First-principles data

When ordered In₀.₇₅Al₀.₂₅As₀.₅Sb₀.₅ (space group Cm) is calculated with r2SCAN, the a-axis length is 28.83 Å, the cell parameter along the b axis is 4.412 Å and the c is 7.637 Å. When Ge substituting for Si in Y2RuFeSi2 (space group P-4m2) (1 in 8) is calculated with r2SCAN, the a-axis length is 4.136 Å, the c is 6.488 Å, the average nearest-neighbor distance at the 4-coordinate dopant site is 2.471 Å and the atomic volume change ΔΩ/Ω_0 is 0.455 %.